Calculated properties

wurtzite GaN with a nitrogen vacancy at a 180° domain wall on the (10-10) plane, the zigzag inversion boundary IDB*, charge +3, one defect per 99 Å² of wall, wall moving held flat
functional: r²SCAN on r²SCAN+rVV10 geometries
remark: not checked against measurements
barrier for the same area of wall without the defect: 3.418 eV